First-principles data

Ca4N2ClI (R-3m, no. 166), -1.2% biaxial strain in the (11-20) plane by PBEsol -> mean atomic volume 19.9 Å3/atom
Sc2O2Te (P-3m1, no. 164) by PBEsol -> minimum optical phonon frequency ω_min at the Γ point (imaginary modes negative) 120.4 1/cm
BaMgAg2V2O8 (P-3, no. 147) by B1WC -> calculated lowest direct band-gap energy E_dir 4.379 eV
Ti2ZrS5Se (P3m1, no. 156) by r²SCAN+SOC -> electronic density of states near the Fermi level (within about 0.2 eV) 0.112 states/eV per atom
intermetallic VMnIrNi (Pmmm, no. 47), +1% uniaxial strain along [100] by PBEsol (remark: doubtful) -> net spin moment 0.33 μB/atom
tetragonal PtS, -0.5% uniaxial strain along [100] by PBEsol0+SOC -> minimum optical phonon frequency ω_min at the Γ point (imaginary modes negative) 115.6 1/cm
Pb3CdSTe3 (R3m) by LDA -> mean atomic volume 28.6 Å3/atom
intermetallic NbTiMo2 (Imm2, no. 44) by PET-OMAD-S (machine-learned potential) (remark: without LO-TO splitting) -> maximum zone-center phonon frequency (no LO-TO splitting) 271 1/cm
intermetallic TaPd (P4/mmm, no. 123) by PET-OMat-S (machine-learned potential) -> B_0 202 GPa
InS (indium sulfide) (Pnnm, no. 58) by HSE06 (remark: doubtful: the result may owe much to the strain of another method's geometry) -> calculated band gap 2.23 eV [experimental value: band gap 1.9 eV (orthorhombic)]
Y3Lu3Al2O2 (Fmmm) by OFR2 (remark: doubtful: the cell and its end members may not have kept one structure) -> Y3AlO–Lu3AlO mixing energy (Pm-3m endmembers as reference) 0.155 meV atom⁻¹
intermetallic Mg5TiAl2 (C222, no. 21) by PBEsol -> electronic density of states near the Fermi level (within about 0.4 eV) 0.684 states/eV per atom, spin polarisation near the Fermi level 5.63 %, arithmetic mean of the Voigt and Reuss shear moduli 22.21 GPa, VRH Young's modulus 58.58 GPa, maximum phonon frequency at Γ (simulation cell) 298.9 1/cm, maximum spin magnetic moment on a single atom 0.741 μ_B
Zn5SSe2Te2 (R3m, no. 160) by PET-OMAD-S (machine-learned potential) -> ΔE_f -0.32 eV/atom
BaPtZnGe2 (I-4m2) by PET-OMAD-S (machine-learned potential) (remark: without LO-TO splitting) -> maximum zone-center phonon frequency (no LO-TO splitting) 197 1/cm
Ga4Al3P3Sb4 (R3m, no. 160) by r²SCAN+D3(BJ) -> ΔE_f -0.29 eV/atom
Sr2MnO2Cl2 (I4/mmm, no. 139), +0.8% uniaxial strain along [001] by PBEsol+SOC -> calculated band gap 0.00 eV
Rb2HfCl2I4 (C2/m) by HSEsol -> mean atomic volume 37.1 Å3/atom
In5N2P2As (R3m, no. 160) by HSE06 -> calculated band gap 0.00 eV
Cs2NaCaF6 (cesium sodium calcium fluoride) (Fm-3m, no. 225), at 6 GPa by optB88-vdW -> mean atomic volume 16.4 Å3/atom
ZrMoN2 (zirconium molybdenum nitride) (Pmmn, no. 59), on the lattice of ZrTiN2 by r²SCAN+D3(BJ) -> electronic density of states near the Fermi level (within about 0.2 eV) 0.559 states/eV per atom
YLiS2 (P2/m) by HSE06 -> calculated band gap 3.25 eV
Y7InO12 (yttrium indium oxide) (Pm, no. 6) by r2SCAN -> density 6.040 g/cm3, mean nearest-neighbour (NN) spacing 2.246 Å, lattice parameter along the a axis 5.960 Å, unit-cell parameter b 3.298 Å, unit-cell edge length c 13.00 Å, interaxial angle β in the conventional cell 90.94 degrees
Sc2InGaN4 (scandium indium gallium nitride) (P2/m, no. 10), +0.8% biaxial strain in the (001) plane by r2SCAN -> strain energy 1.964 meV atom⁻¹, average in-plane stress (tensile positive) 3.711 GPa
SrMgSeTe (R3m) by M08-SO -> calculated band gap 4.36 eV
SrCa2LiN (P4/mmm) by PET-OMAD-S (machine-learned potential) -> B_0 37 GPa
BaNi2P4 (barium nickel phosphide) (Immm, no. 71) by HSE06 -> calculated band gap 0.00 eV
intermetallic RhAu3 (Pm-3m, no. 221) by LDA -> B_0 214 GPa
intermetallic HfPt2Au (P4/mmm, no. 123) by PBEsol -> electronic density of states near the Fermi level (within about 0.2 eV) 1.009 states/eV per atom, average Fermi velocity 2.223 10⁵ m/s, polarization-averaged intraband plasma energy 3.319 eV, free-carrier plasma energy in the ab plane 2.812 eV, c-axis Drude plasma frequency 4.152 eV, mean ρ_0 × λ over crystal directions 12.81 10⁻¹⁶ Ω m²
Y2SiMoO8 (I-4) by HSE06 -> minimum optical phonon frequency ω_min at the Γ point (imaginary modes negative) 86.08 1/cm
ScGa2Al2N5 (scandium gallium aluminum nitride) (R3m, no. 160), +1% biaxial strain in the (0001) plane, other dimensions held by HSE12 -> calculated band gap 4.09 eV
La3Se2SF3 (R32) by PBEsol (remark: doubtful) -> direction-averaged optical dielectric constant 6.396, long-wavelength refractive index n_∞ averaged over polarisation directions 2.529
intermetallic TaNb4Mo (Cmmm, no. 65), +2% uniaxial strain along [100] by PBEsol -> minimum optical phonon frequency ω_min at the Γ point (imaginary modes negative) 112.5 1/cm